Calculated properties

formula & method & theoretical offset of the absorption onset above the band gap [eV] & threshold energy for direct absorption of 10 per micrometer [eV] & absorption coefficient at 589 nm from direct transitions [per μm] & maximum theoretical PV efficiency for a 0.5-micrometer-thick absorber (direct absorption only) [%] \\
\hline
rhombohedral silver bismuth diselenide & r2SCAN shifted to the HSE06 gap & 0.68 & 1.83 & 23 & 11.8 \\